Calculated properties

monoclinic PtCo3Ni (Cm) by DFT-r2SCAN -> net magnetization 1.32 μB per atom
monoclinic CaVAs2O8(100) surface (C2/m), 12.0 Å thick by DFT-PBEsol -> net magnetization 0.03 μB per atom
tetragonal CrPd8 (I4/mmm) by DFT-r2SCAN -> net magnetization 0.27 μB per atom
monoclinic FeCo2Pd2 (Cm) by DFT-r2SCAN -> net magnetization 1.47 μB per atom
monoclinic Ni4Cu (C2/m) by DFT (LDA) -> net magnetization 0.41 μB per atom
CrOCl (Pmmn), sheet, 2 layers by DFT-r2SCAN -> net magnetization 1.00 μB per atom
rhombohedral Ag2PbMnCl6 (R-3) by HISS -> net magnetization 0.50 μB per atom
monoclinic BaAg2VSe2S2 (C2) by DFT-HSE06 -> net magnetization 0.13 μB per atom
monoclinic IrNiO4(001) surface (P2/c), 5.0 Å thick by DFT-PBEsol -> net magnetization 0.00 μB per atom
tetragonal Hf2VZn(110) surface (P4/mmm), 16.2 Å thick by DFT-PBEsol (remark: doubtful) -> net magnetization 0.10 μB per atom
Mn2SnS6 (C2/m), sheet, 2 layers by v2-sregTM -> net magnetization 0.67 μB per atom
monoclinic Co2V2O7(010) surface (C2/m), 8.5 Å thick by DFT-r2SCAN (remark: doubtful: the cell isn't fully relaxed) -> net magnetization 0.55 μB per atom